Calculated properties

According to rev-vdW-DF2, Al(CH₃CH(CH₂)CH₃)Cl₂(ads) on IrAl(110) terminated by a mixed Al/Ir layer has a zero-point energy change on adsorption of -0.01 eV, a net Bader charge on the adsorbate of -0.03 e, a work function change on adsorption (one adsorbate per 1.02 nm²) of -0.12 eV and a highest harmonic wavenumber of the adsorbate of 2992 cm-1.